monoclinic Pb2Ti3O8 (#12), conduction electrons
functional: r²SCAN with spin–orbit coupling
maximum PF/τ at room temperature with a Seebeck coefficient of at least 100 μV/K in magnitude: 5.4 ×10¹⁰ W/(m K² s)